First-principles data

Calculations on the (131) surface of HfTi2N3 (space group C2/m) with DFT-r2SCAN yield a surface energy of 1.53 J/m2. Calculations on Mo₂B₉P₁₃(11-20) (space group R3m) with DFT-r2SCAN yield a surface energy of 2.03 J/m2. Calculations on LaNbO₄(012) (space group P2₁/c) with DFT-r2SCAN yield a surface energy of 0.87 J/m2. With r2SCAN+rVV10, we obtain for ordered In₀.₂Al₀.₈Sb(152) (space group Imm2) a surface energy of 0.71 J/m2.